{"formula": "perovskite BaTiO3 with 1 Sc substituting for Ti and 1 H interstitial per 8 formula units", "case": "most favorable arrangement found, cell and ions relaxed, space group P1, referred to pseudo-cubic axes a ≤ b ≤ c", "xc": "PBEsol on r2SCAN+rVV10 geometries", "remark": "not checked against measurements", "average Born effective charge of H along the a axis [e]": 0.37, "average Born effective charge of H along the b axis [e]": 0.85, "average c-axis Born charge of hydrogen [e]": 0.42}